DFT results

* CsSmSiS4 in P212121, at 300 K: r²SCAN+rVV10 frequency below which phonons contribute 50% of κ_L in 100 nm grains 42 cm⁻¹, frequency below which phonons contribute 90% of κ_L in 100 nm grains 155 cm⁻¹
* Sr4As2O in I4/mmm: r²SCAN and r²SCAN+rVV10 optical permittivity ε_opt 6.71, ionic contribution to the dielectric constant 24.0, real part of the refractive index 2.59, linear birefringence 0.091, sub-gap reflectivity R 0.196, electronic contribution to the polarizability 29.7 Å³ per formula unit
* NiTaO4 in I4_1md, at 600 K: r²SCAN+U cubic anharmonic force as a percentage of the harmonic force at classical thermal displacements 22, four-phonon percentage of the total scattering rate of heat-carrying phonons 11, percentage of lattice thermal conductivity from wave-like tunnelling 15
* Na5ReO6 in C2/m, holes: HSE06 + spin-orbit coupling (remark: The holes are so heavy that they may hop rather than move in bands, which the calculation assumes) (S²σ/τ)_max at room temperature 12 ×10¹⁰ W/(m K² s), (S²σ/τ)_max at T = 600 K 12 ×10¹⁰ W/(m K² s), (S²σ/τ)_max at T = 900 K 11 ×10¹⁰ W/(m K² s)